Computed values

Calculations on Mo replacing Hf in monoclinic hafnium oxide (#14) (charge -2, spin 1, about C1 symmetry, nucleus: Mo with 6 O at 2.06 to 2.36 Å, part of the defect and with the most spin) with PBEsol on HSE06 geometries (remark: not checked against measurements; this charge is never the stable one; the sign means little, as η is near 1) yield a molybdenum-95 NQCC of 3.69 MHz.